Calculated properties

According to DFT (PBEsol), InTi5 [P-62m, No. 189] has a formation energy of -0.08 eV/atom.

At the vdW-DF-cx level, Pb6STe5 [P-3m1] (remark: doubtful) shows an average electron effective mass of 0.13 mₑ.

At the rev-vdW-DF2 level, a (10-10)-oriented surface of Pd2ZrLaSb2 [P-3m1, No. 164] (7.9 Å thick film) shows a workfunction of 4.49 eV.

At the HSE06 hybrid DFT level, VMoTa4C6 [C2/m, No. 12] shows a mean density of states in a window of roughly ±0.4 eV centred on EF of 0.335 states/eV per atom.

According to r²SCAN+rVV10, a neutral C vacancy (V_C) (site 1 of 5) in TiHf6C5N2 [Cm, No. 8] (relative to the pure elements, supercell of 42 atoms) (remark: doubtful: it includes the strain energy of another functional's geometry) has a formation energy E_f of 1.63 eV.

At the PET-OMat-S (machine-learned potential) level, Zn substituting for Ga (site 4 of 9) in Ir2Ga9 [Pc] (1 in 36) shows a substitution energy E_sub of 0.18 eV.

At the N12 level, Co3MnMgO8 [C2, No. 5] shows a calculated largest spacing between adjacent energy levels near the Fermi level of 0.616 eV and a calculated E_LUMO − E_HOMO of 0.000 eV.

At the PBEsol+DMFT level, NiCa2Te4O10Cl2 [P-1, No. 2] shows a largest local d moment surviving at long times in the paramagnet of 1.849 μ_B and a highest instantaneous on-site magnetic moment of the d electrons of 1.891 μ_B.

At the HSE06 hybrid DFT level, a (100)-oriented surface of Mo2WO6 [P4_2/mnm, No. 136] (7.4 Å thick film) shows a mean density of states in a window of roughly ±0.2 eV centred on EF of 0.250 states/eV per atom.

At the DFT (PBEsol) level, a slab model of the (0001) surface of Zn3Ti (about 8 Å thick, with cadmium in place of the outermost zinc) shows a mean distance to the closest neighbouring atom of 2.658 Å, a thickness d from the bottommost to the topmost atom of 7.291 Å and a first-neighbor distance from a substitutional site to the film's host atoms of 2.841 Å.

At the PET-OMAD-S (machine-learned potential) level, ScSH [P-6m2] shows a volume per atom of 12.0 Å³ per atom.

At the BEEF-vdW level, GaAlCaB2O7 [R3c, No. 161] shows an average electron effective mass of 0.58 mₑ.

According to r2SCAN meta-GGA, a (110)-oriented surface of PbAg2Br4 [C2/m, No. 12] (12.7 Å thick film) has a surface energy per unit area of 0.16 J/m2.

At the r2SCAN meta-GGA level, Ag3Li2Lu [P-3m1, No. 164] shows a calculated density of 7.765 g/cm^3, a mean distance to the closest neighbouring atom of 2.726 Å, a length of lattice vector a of 4.540 Å, a unit cell dimension c of 6.139 Å, an Ag–neighbour distance averaged over the 12 closest atoms of 3.001 Å and a Li–neighbour distance averaged over the 12 closest atoms of 2.980 Å.

At the r2SCAN meta-GGA level, a neutral Hf-on-Ti antisite (Hf_Ti) in hafnium titanate (HfTiO4) [Pnc2, No. 30] (relative to the pure elements, supercell of 24 atoms) shows a formation energy E_f of -1.19 eV.

According to vdW-DF2, a neutral Zr-on-Nb antisite (Zr_Nb) in NbZrN2 [P6_3mc, No. 186] (32-atom supercell) has a mean density of states in a window of roughly ±0.4 eV centred on EF of 0.413 states/eV per atom.

At the rVV10 level, W2NbS5Te [Cm, No. 8] shows a volume per atom of 20.5 Å³ per atom.

At the BEEF-vdW level, Ga substituting for Al (Ga_Al) in L21 AlCu2Ti (substitution level 1/8) shows a mean density of states in a window of roughly ±0.4 eV centred on EF of 0.509 states/eV per atom.

According to DFT (PBEsol), Hf substituting for Nb (Hf_Nb) in Nb2FeBa3O9 [P-3m1, No. 164] (substitution level 1/6) has a mean density of states in a window of roughly ±0.4 eV centred on EF of 0.163 states/eV per atom, a spin polarisation near the Fermi level of -99.47 %, a M_tot per cell of 13 μ_B and a highest spin moment of any atom of 3.645 μ_B.

At the DFT (PBEsol) level, the (110) surface of Hf3ZrRh2 [P4/mmm] (6.9 Å film) shows a workfunction of 3.97 eV.

According to DFT (PBEsol), a (001)-oriented surface of Pt8Ta [I4/mmm, No. 139] (7.8 Å thick film) has a surface energy per unit area of 2.55 J/m2.

At the PET-OMat-S (machine-learned potential) level, Ni substituting for Co (Ni_Co) in Pd9CoFe2 [P4/mmm, No. 123] (substitution level 1/4) shows a substitution energy E_sub of -0.13 eV.

According to HSE06 hybrid DFT, SnIn6Ba2 [P-3m1, No. 164] has a mean density of states in a window of roughly ±0.2 eV centred on EF of 0.434 states/eV per atom.

According to DFT (PBEsol), Mg6IrZn [I4/mmm] has a mean density of states in a window of roughly ±0.4 eV centred on EF of 0.320 states/eV per atom.

At the r2SCAN meta-GGA level, ZrNbSn [I4/mmm] shows a formation energy of -0.47 eV/atom.

At the r2SCAN meta-GGA level, a (101)-oriented surface of CoRu4Hf5 [P4/mmm, No. 123] (9.4 Å thick film) shows a mean density of states in a window of roughly ±0.2 eV centred on EF of 0.401 states/eV per atom.

According to MACE-MPA-0 (machine-learned potential), NiAu2 [C2/m] has a Hill shear modulus of 34.30 GPa, a modulus of elasticity (Hill average) of 95.35 GPa, a ν (Hill average) of 0.390, a polycrystalline longitudinal sound velocity of 3.450 km s⁻¹, a transverse acoustic velocity vT in polycrystalline form of 1.466 km s⁻¹ and a Debye temperature ΘD from the average sound velocity of 197.0 K.

At the MACE-MPA-0 (machine-learned potential) level, a neutral Pt vacancy (V_Pt) in Cu2NiPt [I-4m2, No. 119] (relative to the pure elements, supercell of 32 atoms) shows a formation energy E_f of 1.67 eV.

At the r2SCAN meta-GGA level, S substituting for N (S_N) (next to 1 Al and 3 Ga) in AlGaN2 [R3m, No. 160] (substitution level 1/16) shows a substitution energy E_sub of 3.13 eV.

At the HSE12s level, a (110)-oriented surface of AuPd2Fe [P4/mmm, No. 123] (7.8 Å thick film) (remark: doubtful: it includes the strain energy of another functional's geometry) shows a surface energy per unit area of 1.24 J/m2.

According to HSE06 hybrid DFT, a (010)-oriented surface of GaSc4N5 [Immm, No. 71] (8.9 Å thick film) has a CBM depth below vacuum of 2.67 eV.

At the r2SCAN meta-GGA level, Ag substituting for Hg (Ag_Hg) in Zn2HgS3 [P2_1, No. 4] (substitution level 1/4) shows a length of lattice vector a of 3.851 Å, a lattice parameter b of 6.401 Å, a unit cell dimension c of 10.53 Å, an average distance from the dopant site to its 4 nearest neighbors of 2.490 Å and a relative change in volume per atom of -1.110 %.